DFT results

Within DD-PBE0, CdBH5 (C2/c) is found to have a computed band gap of 4.30 eV.
Pb₂CdSn₂S₅ (#166) (ε_biax = +1% in the (0001) plane) was studied in DFT (r2SCAN), where its computed band gap equals 0.48 eV.